Simulation summary

Crystal, Space group, Case, Theory, Remark, Result, observed
triclinic Na₂InLaIBr₅, P1, -, DFT (LDA), -, computed band gap 2.72 eV, -
B19 MoRh, Pmma, +3% shear strain between [100] and [001], hybrid DFT (HSE06), -, computed band gap 0.00 eV, "unstrained MoRh (phase not stated): band gap = 0 eV (a metal, no gap)"
trigonal SrPtTeO₆, P312, -, hybrid DFT (HSE06), -, computed smallest direct gap 4.119 eV, -
tetragonal Rb₂TeCl₄I₂, I4/m, -, DFT (r2SCAN), -, mean electron mass 0.68 electron masses, -
YTiSe, P4/nmm, -, rSCAN, -, density of states within about 0.2 eV of the Fermi level 0.411 states/eV per atom; spin polarisation near the Fermi level -38.37 %; largest spin moment on one atom 0.734 μB, -
tetragonal MnRh₂Al₃, P4/mmm, (001)-plane biaxial strain: +0.75%, DFT (r2SCAN), -, "density of states within about 0.2 eV of the Fermi level 0.275 states/eV per atom; spin polarisation near the Fermi level 13.35 %; largest spin moment on one atom 3.048 μB; energy relative to the unstrained cell 1.232 meV/atom; mean in-plane stress, positive in tension 1.697 GPa", -
Zn5HgS2Te4, P3m1, -, DFT (r2SCAN), doubtful: the gap is so narrow that the bands may be inverted, mean electron mass 0.09 electron masses, -
rhombohedral ScBiSbInO₆, R3, external pressure of 2 GPa, DD-r²SCANH, -, computed smallest direct gap 4.940 eV, -